Formula	Functional	Intra-adsorbate C–N bond length [angstrom]	Intra-adsorbate N–Si bond length [angstrom]	Intra-adsorbate Si–F bond length [angstrom]
SiF3N(CH3)2 adsorbed on Si-terminated ZrSi2(021) (axes c < a < b)	rev-vdW-DF2	1.47	1.70	1.59